| Crystal | Case | Theory | Remark | Result |
|---|---|---|---|---|
| a-InGaZnO$_{4}$ model prepared by cooling at 3 K/ps | Ga atom (bonded to 5 O; 3.26 Å from the defect) at interstitial H (charge -1; as a hydroxyl; nearest metals Zn at 2.4 Å, Ga at 2.5 Å, In at 2.6 Å, In at 2.7 Å and Zn at 3.0 Å) | HSE06 on r2SCAN geometries | such values missed their lab check; a learned potential made the glass; it may ionize in a larger cell; metals trap two of the electrons, and in HSE06 such forms are almost never as stable as charge +1; includes a lasting rearrangement of the glass | quadrupole coupling C_Q of ⁷¹Ga -20.2 MHz |
| abstraction TiCl$_{4}$(g) + SiCl$_{3}$(g) → TiCl$_{3}$(g) + SiCl$_{4}$(g) | - | transition-state theory with Eckart tunneling on PW6B95-D3(BJ)//ωB97X-D3(BJ) | not checked against measurements; overstated, as the saddle lies below the reactants | log10 of the rate constant in cm³ molecule⁻¹ s⁻¹ (100 °C, high-pressure limit) -14.0; log10 of the rate constant in cm³ molecule⁻¹ s⁻¹ (200 °C, high-pressure limit) -14.3; log10 of the rate constant in cm³ molecule⁻¹ s⁻¹ (300 °C, high-pressure limit) -14.4; log10 of the rate constant in cm³ molecule⁻¹ s⁻¹ (400 °C, high-pressure limit) -14.5 |
| the gas-phase dissociative electron attachment e⁻ + Ru(CO)4(NMe3) → Ru(CO)4⁻ + NMe3 | - | PBE0-D3(BJ)//ωB97X-D3(BJ) | not checked against measurements | thermochemical threshold energy at 0 K -0.91 eV |
| pristine ($\bar{1}$11) facet of monoclinic-phase ZrO$_{2}$ | ordered monolayer of the amine C4H11N (R-NH2 → RNH2*, R = butyl), surface density 4.51 molecules per nm², 2 in each cell | rev-vdW-DF2 | not checked against measurements | reaction energy per molecule (from the uncoated surface and the gas, negative if favourable) -1.30 eV; reaction energy per area (from the uncoated surface and the gas, negative if favourable) -5.9 eV/nm² |
| a free-standing (0001) film of 10 cation layers cut from wurtzite (P63mc) AlN | 2×2 cell, with 3 × (OH⁻ added on the positive face and H⁺ added on the negative face) per 33 Å² cell | r2SCAN+rVV10 | the same calculation in HSE06 missed its lab check; sensitive to the arrangement of H; the k-mesh can miss a band edge | ionisation energy (from the bulk band edge, polarization's positive face) 6.44 eV; ionisation energy (from the bulk band edge, polarization's negative face) 3.69 eV |
| baddeleyite-type hafnium oxide | point defect $\mathrm{As_{O}}$, 4e site, 3 Hf + 1 O neighbors, mean distance 2.19 Å | G0W0 from r2SCAN + r2SCAN relaxation energies | the host's gap may be too narrow; not converged with the cell's size; not checked against measurements | transition level above valence band (+1/-1) 3.70 eV |
| gaseous IrCp(CO)(SMe2)⁻ | doublet, in loosely held pieces, anion of: carbonyl(cyclopentadienyl)(dimethyl sulfide)iridium | ωB97X-D3(BJ) | the ion is at best metastable | zero-point energy 4.584 eV |
| reaction Al(C2H5)(acac)* → Al(acac)* + C2H5* on Al/Ir-terminated IrAl(110) | acac: acetylacetonate | harmonic transition-state theory on rev-vdW-DF2 | this method missed its lab check on barriers | log10 of the forward rate constant in s⁻¹ (200 °C) 5.4; log10 of the forward rate constant in s⁻¹ (300 °C) 7.1; log10 of the forward rate constant in s⁻¹ (400 °C) 8.3; log10 of the backward rate constant in s⁻¹ (300 °C, per site at unit coverages) 6.1 |
| gas-phase PtBr$_{2}$⁺ production via e⁻ + PtBr$_{2}$(CO) → PtBr$_{2}$⁺ + CO + 2e⁻ | - | r2SCAN-D4//ωB97X-D3(BJ) | not checked against measurements; a ground state's spin is unsure | thermochemical threshold energy at 0 K 11.84 eV |
| polar orthorhombic (Pca21) HfO2 with Y on 3.12% of the cation sites, Sc on 3.12% of the cation sites and compensating vacancies on 1.56% of the O sites | stress-free, one quasi-random Hf30YScO63 cell | r2SCAN+rVV10 | - | mean static permittivity (at fixed strain) 20.8; static permittivity along the long axis a (at fixed strain) 18.5; static permittivity along b (at fixed strain) 22.2; static permittivity along the polar axis c (at fixed strain) 21.6 |
| two-atom system of uncharged K and Nb in free space | minimum-energy electronic state among those found | scalar-relativistic r2SCAN | - | energy of the next electron configuration found above the lowest (0.6 Å apart) 0.11 eV; energy of the next electron configuration found above the lowest (0.7 Å apart) 0.90 eV; energy of the next electron configuration found above the lowest (0.8 Å apart) 0.30 eV; energy of the next electron configuration found above the lowest (1 Å apart) 0.60 eV; energy of the next electron configuration found above the lowest (1.1 Å apart) 0.60 eV; energy of the next electron configuration found above the lowest (1.2 Å apart) 0.60 eV |
| amorphous Al2O3 with 7.2 OH per nm² | reaction butanal → butanal* (bound by its C and its O), 1.11 nm² cell | r2SCAN+rVV10 | this method missed its lab check on barriers; includes a surface proton's move; one patch of a glass that a learned potential made; the slab has a lower form | activation barrier (from the adsorbed state) 0.56 eV |